Computed values

## solid Cr(C5H4Me)2, molecular crystal, space group P21/c, 4 formula units per primitive cell
rev-vdW-DF2 results
remark: this method missed its lab check on differences between like compounds; this functional's sublimation energies depend on the pseudopotentials
static sublimation energy (no vibrations): 93.7 kJ/mol
sublimation enthalpy at 298 K (estimated as the static energy minus 2RT): 88.8 kJ/mol
energy to separate the crystal into unrelaxed molecules: 95.2 kJ/mol
energy change of a free molecule on relaxing from its shape in the crystal: -1.5 kJ/mol

## dissociation of adsorbed SiCl₂CH₃ into adsorbed CH₃ and SiCl₂ on the Si-terminated NiSi₂(111) surface
harmonic transition-state theory on RPBE//rev-vdW-DF2 results
log10 of the forward rate constant in s⁻¹ (200 °C): -7.5
log10 of the forward rate constant in s⁻¹ (300 °C): -4.0
log10 of the forward rate constant in s⁻¹ (400 °C): -1.5
log10 of the backward rate constant in s⁻¹ (300 °C, per site at unit coverages): -2.6